First-principles data

Within optB88-vdW, Cu_Ni (site 5 of 5) in Fe3Co2Ni5 in P3m1 (Cu doping level: 20%) is found to have a D(E) averaged from about 0.4 eV below to about 0.4 eV above E_F of 1.244 states/eV per atom, a spin polarisation of the electronic states near the Fermi level of -32.51 %, a cell spin magnetic moment of 12.31 μB and a maximum atom-resolved spin moment of 2.294 μB.

B_C in Mn2FeGaC in P2/m (substituted fraction x = 1/6) was studied in DFT (PBEsol) (remark: doubtful: it relaxed to a cell whose proportions differ from the given one's by over 8%), where its D(E) averaged from about 0.4 eV below to about 0.4 eV above E_F equals 0.852 states/eV per atom, its spin polarisation of the electronic states near the Fermi level equals -26.28 %, its cell spin magnetic moment equals 20.65 μB and its maximum atom-resolved spin moment equals 1.334 μB.

Ni6AuAg3In2 in P3m1 was studied in DFT-LDA, where its D(E) averaged from about 0.4 eV below to about 0.4 eV above E_F equals 1.089 states/eV per atom.

A neutral B interstitial in Ba2Pd6BSb in C2/m (30-atom cell) was studied in BEEF-vdW (remark: doubtful: the average over energy may be far from the value at the Fermi level itself, and can even change the other way), where its D(E) averaged from about 0.4 eV below to about 0.4 eV above E_F equals 0.477 states/eV per atom.

Within HSE06 hybrid DFT, Sc_Y⁰ in Y2Sc2O in P4/mmm (supercell of 30 atoms) is found to have a D(E) averaged from about 0.4 eV below to about 0.4 eV above E_F of 0.803 states/eV per atom.

Pb_Ga (4-fold site) in BaGa4 in I4/mmm (substituted fraction x = 1/20) was studied in DFT (PBEsol), where its D(E) averaged from about 0.4 eV below to about 0.4 eV above E_F equals 0.270 states/eV per atom.

Within HISS, Va_Ga⁰ in Zr4AuGa in P4/mcc (supercell of 24 atoms) is found to have a D(E) averaged from about 0.4 eV below to about 0.4 eV above E_F of 0.870 states/eV per atom.

Within DFT (PBEsol), Zr2TiSi2 in P4/mbm is found to have a D(E) averaged from about 0.4 eV below to about 0.4 eV above E_F of 0.844 states/eV per atom.

In_Ta in L12 TaRh3 (substituted fraction x = 1/8) was studied in HSE06 hybrid DFT, where its D(E) averaged from about 0.4 eV below to about 0.4 eV above E_F equals 0.391 states/eV per atom.

Mn_Ti in D022 TiAl3 (substituted fraction x = 1/9) was studied in MS1, where its D(E) averaged from about 0.4 eV below to about 0.4 eV above E_F equals 0.435 states/eV per atom, its spin polarisation of the electronic states near the Fermi level equals 0.43 % and its maximum atom-resolved spin moment equals 2.849 μB.

Within r2SCAN meta-GGA, Hf2Ti7MnNb2N12 in I4mm (middle impurity pair) is found to have a D(E) averaged from about 0.4 eV below to about 0.4 eV above E_F of 0.392 states/eV per atom, a spin polarisation of the electronic states near the Fermi level of -1.34 %, a cell spin magnetic moment of 8.233 μB, a maximum atom-resolved spin moment of 3.801 μB and an energy of the pair relative to the two isolated defects of -0.025 eV.

Re_Mo in ZrWMo2S8 in P-6m2 (substituted fraction x = 1/6) was studied in r²SCAN+rVV10, where its D(E) averaged from about 0.4 eV below to about 0.4 eV above E_F equals 0.253 states/eV per atom.

Ga_Si in V2Si2O7 in C2/m (substituted fraction x = 1/6) was studied in DFT (PBEsol), where its D(E) averaged from about 0.4 eV below to about 0.4 eV above E_F equals 0.376 states/eV per atom, its spin polarisation of the electronic states near the Fermi level equals 99.99 %, its cell spin magnetic moment equals 11 μB and its maximum atom-resolved spin moment equals 1.511 μB.

Within optPBE-vdW, La4Bi2AsN2 in C2/m is found to have a D(E) averaged from about 0.4 eV below to about 0.4 eV above E_F of 0.343 states/eV per atom.

Within DFT (PBEsol), Va_Sb⁰ in Au2InSn2Sb in R3m (supercell of 24 atoms) is found to have a D(E) averaged from about 0.4 eV below to about 0.4 eV above E_F of 0.423 states/eV per atom.

A vanadium atom occupying a silicon lattice site in B20 NiSi (substituted fraction x = 1/16) was studied in r²SCAN+SOC, where its D(E) averaged from about 0.4 eV below to about 0.4 eV above E_F equals 0.427 states/eV per atom.